DFT results

At the derived from the RPA on formation and cohesion (on PBEsol's orbitals) level, L21 MgNi$_2$Sb shows a RPA formation energy per Mg atom of -1.04 eV.

At the derived from the RPA on formation and cohesion (on PBEsol's orbitals) level, half-Heusler MgNiBi (F$\bar{4}$3m, cubic) shows a RPA formation energy per Mg atom of -0.74 eV.